Within DFT (r2SCAN), MoW2V2C3N2 in Cm, no. 8 is found to have an electronic density of states near the Fermi level (within about 0.4 eV) of 0.175 states/eV per atom.
Within DFT (LDA), a (11-20)-oriented surface of Ge3C in P3m1, no. 156 (7.2 Å film) is found to have an electron affinity χ of 4.38 eV.
Neutral O at an interstitial site (O(i)) in InGa2P3 (indium gallium phosphide) in I-4m2, no. 119 (30-atom cell) was studied in PBE0@PBE, where its calculated widest DOS gap near the Fermi level EF equals 2.588 eV and its calculated highest occupied to lowest unoccupied eigenvalue gap equals 2.588 eV.
V2Ti8C3N3 in P3m1, no. 156 was studied in PET-OMAD-S (machine-learned potential), where its C44 equals 39.03 GPa and its maximum zone-centre phonon frequency ω_max of the modelled cell equals 672.6 cm^-1.
A neutral O vacancy (next to 1 Cd and 3 Zn) in MgCdZn4O6 in Pmm2 (24-atom cell) was studied in HSE06@PBE, where its calculated widest DOS gap near the Fermi level EF equals 1.946 eV and its calculated highest occupied to lowest unoccupied eigenvalue gap equals 1.946 eV.
As at the P position (AsP) in BaMn2P2 (barium manganese phosphide) in I4/mmm, no. 139 (1 in 10) was studied in DFT-PBEsol, where its lattice parameter a equals 3.758 Å, its c lattice constant equals 12.67 Å, its mean dopant–neighbour distance over the 4 closest atoms equals 2.348 Å and its relative change in volume per atom equals 0.907 %.
Within AM05, Sb substituting for Sn in SnGe5Si2 in P3m1 (1 in 4) (remark: doubtful: it includes the strain energy of another functional's geometry) is found to have an energy of substitution of 0.48 eV.
Within SCAN, Ge3Sb2Se2STe3 in Cm, no. 8 (remark: doubtful: it includes the strain energy of another functional's geometry) is found to have a formation energy from the elements of -0.07 eV/atom.